First-principles data

With r2SCAN+rVV10, we obtain for PtIn2GeS5 (space group C2/m) a formation energy of -0.6 eV/atom.
Calculations on AgAsSe3 (space group P21) with r2SCAN+rVV10 yield a density of 5.64 g/cm³, an energy above competing phases of 130 meV/atom, a cohesive energy of 2.86 eV/atom and a states at Fermi level of 0.21 per eV per atom.
Calculations on barium samarium magnesium nitride (Ba2SmMgN3) (space group Pnma) with DFT (r2SCAN) yield a formation energy of -0.9 eV/atom.
Calculations on ScSiSe (space group P-3m1) with r2SCAN+rVV10 yield a formation energy of -1.0 eV/atom.
Calculations on gadolinium nickel oxide (Gd2Ni2O5) (space group Pna21) with r2SCAN+U yield a density of 7.11 g/cm³.
With r2SCAN+rVV10, we obtain for IrSF (space group Pmn21) a net magnetic moment of 0.0 μB/atom.
Calculations on the (01-15) face of cobalt aluminum silicide (Co5AlSi2) (space group R-3m) with DFT (r2SCAN) yield a surface energy of 2.3 J/m2.
Calculations on titanium oxide (Ti2O3) (space group C2/c) with r2SCAN+U (remark: the magnetic order is undecided) yield a largest atomic moment of 0.64 μB and a magnetisation of 0.00 T.
With DFT (r2SCAN), we obtain for iron indium silicide (FeIn2Si) (space group Cm) a volume of 19 Å³/atom.
Calculations on Ta3O4N (space group P321) with DFT (r2SCAN) yield a volume of 12 Å³/atom.
With DFT (r2SCAN), we obtain for Li3B4O6N (space group Cc) a volume of 7 Å³/atom.
Calculations on strontium tin tungsten oxide (Sr4SnW2O12) (space group R-3) with DFT (r2SCAN) yield a net magnetic moment of 0.0 μB/atom.
With r2SCAN+U, we obtain for yttrium titanium oxide (YTi7O12) (space group C2/c) a density of 4.45 g/cm³ and an energy above competing phases of 41 meV/atom.
With DFT (r2SCAN), we obtain for hafnium tungsten oxide (HfW2O6) (space group Pbcn) a volume of 11 Å³/atom.
With r2SCAN+rVV10, we obtain for strontium platinum telluride (Sr3PtTe4) (space group C2/m) a volume of 34 Å³/atom.
Calculations on potassium sodium titanium fluoride (KNaTiF6) (space group P4/nmm) with r2SCAN+rVV10 yield a net magnetic moment of 0.0 μB/atom.
With DFT (r2SCAN), we obtain for the (001) face of sodium silver molybdenum oxide (NaAgMoO4) (space group Imma) an ionization energy of 6.1 eV.
With r2SCAN+U, we obtain for spinel Ni2GeO4 a volume of 10 Å³/atom.
Calculations on Ba2Ti5ReO14 (space group R-3m) with r2SCAN+U yield a largest atomic moment of 1.22 μB, a magnetisation of 0.00 T and a lead of parallel spins over the best other order of -142 meV per magnetic atom.
Calculations on NiCoO3 (space group Fddd) with r2SCAN+U yield a formation energy of -1.0 eV/atom.
With r2SCAN+U, we obtain for sodium copper oxide (NaCu2O2) (space group Pnma) a gain of a spin spiral over the lowest collinear order of 1.4 meV per magnetic atom, a twist of the spin spiral of 368 ° per nm, a period of the spin spiral of 10 Å and an angle from collinear of the spiral's nearest spins that turn of 65 °.
With r2SCAN+rVV10, we obtain for GaSiSb (space group R-3m) a volume of 26 Å³/atom.
Calculations on Bi2SbSe5 (space group Pbam) with a learned potential, on a structure that the potential relaxed and DFT didn't yield a volume by a learned potential, on a structure that it relaxed and DFT didn't of 29.62 Å³ per atom, a formation energy by a learned potential, on a structure that it relaxed and DFT didn't of -0.239 eV per atom and an energy above rivals by a learned potential, on a structure that it relaxed and DFT didn't of 49 meV per atom.
Calculations on ruthenium oxide (Ru3O4) (space group P2/m) with DFT (r2SCAN) yield a largest atomic moment of 0.77 μB, a magnetisation of 0.02 T and a size of the spin polarisation at Fermi level of 1 %.
Calculations on ScAs3S6 (space group P-1) with r2SCAN+rVV10 yield a computed least direct gap of 1.05 eV.
Calculations on Si3BP5 (space group Cm) with r2SCAN+rVV10 yield a net magnetic moment of 0.0 μB/atom.
Calculations on VPdCuP2 (space group P21/m) with r2SCAN+rVV10 yield a computed band gap of 0.0 eV.
Calculations on Tl4SiO4 (space group I-4) with DFT (r2SCAN) yield a net magnetic moment of 0.0 μB/atom.
With r2SCAN+rVV10, we obtain for Be(NO3)F (space group P212121) a shear modulus of 9 GPa and a Young's modulus of 22 GPa.
With hybrid DFT (HSE06), we obtain for Ag3B7O13Cl (space group F-43c) a volume of 10 Å³/atom.
Calculations on YAu3O3 (space group P21/m) with DFT (r2SCAN) yield a computed band gap of 0.0 eV.
With DFT (r2SCAN), we obtain for Mn3Ir intermetallic (space group I4/mmm) a largest atomic moment of 3.75 μB, a magnetisation of 0.00 T, a size of the spin polarisation at Fermi level of 0.00 % and a lead of parallel spins over the best other order of -278 meV per magnetic atom. In the lab, Mn3Ir (L12 (AuCu3 type), Pm-3m) shows an ordered moment of 2.6 μB (for Mn).